Computed values

| crystal | symmetry | system | method | remark | result |
|---|---|---|---|---|---|
| tetragonal MgHg2Cd2Te5 | No. 119 | interstitial K | r2SCAN+rVV10 | may include the filling of a band, with the framework broken | E_b of one added K atom 0.58 eV |
| orthorhombic Y4IrTe3 | No. 65 | - | r2SCAN+rVV10 | - | elongation of the Wulff polyhedron 1.06; flatness of the equilibrium crystal shape 1.003; relative area of the most exposed facet family in the Wulff construction 54 %; mean surface energy of the equilibrium morphology 0.77 J m-2; ΔE_f (5 nm particle) -1.217 eV/atom; Wulff shape sphericity Ψ 0.87 |
| orthorhombic TiCu2 | No. 63 | (0 0 1) surface plane | r2SCAN | on (001), N next to Ti, H to Cu and Ti | r2SCAN E_act for NH3_ads dissociation 1.02 eV; NH3 dissociated-state energy with the fragments next to each other (r2SCAN meta-GGA) -1.40 eV; transition-state energy E_TS for dissociative adsorption of NH3 (r²SCAN) -0.31 eV |
| rhombohedral Pt3Cd2Ga | No. 166 | - | r2SCAN | - | ΔH_f -0.51 eV/atom |
| Ge2TeSe | R-3m | (10-14) surface | the study of adsorption in HSE06 (starting from r2SCAN+rVV10's structures) | - | HSE06-calculated sulfur adsorption energy ΔE_S 0.47 eV |
| triclinic Co6Pd5 | No. 2 | - | r2SCAN | - | compression modulus 177 GPa |
| rhombohedral SmBiTe3 | No. 160 | - | r2SCAN+rVV10 | - | cell volume per atom 35.3 Å³/atom |
| monoclinic AgSn2Sb3 | No. 9 | (1 3 -1) surface plane | r2SCAN+rVV10 | - | γ_surf 0.55 J m-2 |
| Sr4Ir3O10 | P21/c | - | r2SCAN | - | modulus of rigidity (G) 42 GPa; modulus of elasticity in tension 113 GPa |
| monoclinic HgAu2SnSe3S | No. 8 | (0 1 0) surface plane | RPBE | relaxed again to an a axis 21% longer than its try's | RPBE ΔE_ads(*H) 0.18 eV |
| orthorhombic MgIrSn | No. 62 | - | r2SCAN | - | cell volume per atom 20.7 Å³/atom |
| orthorhombic YIrGa | No. 62 | (2 1 0) surface plane | RPBE | - | RPBE ΔE_ads(*O) -0.954 eV; OOH adsorption energy (RPBE) 2.39 eV; DFT-RPBE adsorption energy of atomic oxygen minus that of OOH -3.34 eV |
| RbBi3O4I2 | Amm2 | - | HSE06 | - | theoretical lowest direct bandgap 3.03 eV; theoretical energy gap including spin-orbit interaction 2.01 eV |
| Cr2AlB2 MAB phase | - | (0 4 1) surface plane | r2SCAN | - | electron work function 4.72 eV |
| Nb3W2B6 | Cmmm | (151) surface | r2SCAN | - | γ_surf 2.84 J m-2 |
| orthorhombic perovskite NdLuO3 | - | - | r2SCAN+rVV10 | - | crystal density 8.65 g/cc; energy above the convex hull of competing phases -5 meV atom⁻¹ |
| trigonal SrSn4O9 | No. 150 | - | HSE06 | - | theoretical lowest direct bandgap 3.54 eV |
| hexagonal TmMn6Ga2Sn4 | No. 191 | (0001) surface plane | RPBE | - | γ_surf 0.75 J m-2 |
| monoclinic Hg6Cd30BO36 | No. 8 | spin-unpolarized | r2SCAN | - | cell volume per atom 13.4 Å³/atom |
| β-DyAl3 | R-3m | (02-27) surface | PBEsol | - | electron work function 4.07 eV |
| orthorhombic SrCaRu2O6 | No. 26 | neutral vacancy on the O sublattice, in the oxygen-rich limit | r2SCAN | - | defect formation energy 3.71 eV |
| Cd4Te3S | P-4m2 | - | r2SCAN+rVV10 | - | proportion of the equilibrium crystal habit covered by {001} faces 2.3 % |
| orthorhombic YCoSi2 | No. 63 | - | r2SCAN | - | modulus of rigidity (G) 66 GPa; modulus of elasticity in tension 169 GPa |
| orthorhombic SnVO4 | No. 65 | - | HSE06 | - | ΔH_f -2.10 eV/atom |
| D022 titanium trialuminide | - | interstitial Au | r2SCAN | with the framework broken | E_b of one added Au atom -1.30 eV |
| tetragonal Ba9In4 | No. 87 | - | r2SCAN+rVV10 | the magnetic order is undecided | net magnetization 0.02 Bohr magnetons per atom |
| monoclinic NiGe8As7Te20 | No. 8 | - | r2SCAN+rVV10 | - | largest atom-resolved magnetic moment 1.09 μ_B; volume magnetization μ_0M 0.00 T; absolute spin polarisation at the Fermi level 0.00 %; energy of the lowest non-ferromagnetic order relative to the ferromagnetic state -5 meV per magnetic atom |
| Sr5B4TeO14 | P4/mnc | - | r2SCAN | - | electron polaron level depth (E_CBM − ε_pol) 2.99 eV; electron self-trapping energy 1.35 eV; depth of the self-trapped electron level on B 0.00 eV |
| hexagonal V3AlC2 | No. 194 | (0001) surface plane | r2SCAN | - | γ_surf 2.42 J m-2 |
| monoclinic monocalcium aluminate | No. 11 | (0 1 0) surface plane | the study of adsorption in HSE06 (starting from r2SCAN's structures) | at this coverage | HSE06-calculated hydrogen adsorption energy ΔE_H 1.71 eV |
| alpha-copper metavanadate | No. 2 | (0 1 -1) surface plane | r2SCAN+U+rVV10 | - | IP 8.35 eV |
| NaYSe2 | R-3m | - | r2SCAN | - | crystal density 4.37 g/cc; energy above the convex hull of competing phases -147 meV atom⁻¹; E_coh per atom 4.56 eV/atom |